Calculated properties

[ωB97M-V//r2SCAN+rVV10] NH3 on CH3-passivated amorphous SiO2 with 4.1 Si-bound CH3 groups per square nanometre, coverage 0.69 per nm², intact (remark: not checked against measurements; one small patch, and a learned potential made the glass): E_ads (negative for stable adsorption) = -0.38 eV
[r2SCAN+rVV10] a free-standing (100) film of 3 cation layers cut from polar orthorhombic (Pca21) Hf0.5Zr0.5O2, polar axis c, Hf and Zr in alternate planes, bare, faces named by its polarization as cut (remark: not checked against measurements; the film left that phase as it relaxed, and what it became depends on the search): out-of-plane distance between metal-ion layers 1 and 2, numbered from the positively poled face = 2.688 Å, out-of-plane distance between metal-ion layers 2 and 3, numbered from the positively poled face = 2.699 Å